TiSn3S5Se3 (P1, triclinic), V_Se× defect (site 2 of 3), 24 atoms per supercell
functional: HISS
DOS within ~0.4 eV of EF: 0.087 states/eV per atom

NpBr3 (neptunium(III) bromide) (P63/m, hexagonal), (0001) slab, film 8.7 angstroms in thickness
functional: r2SCAN
net magnetization: 1.00 μB/atom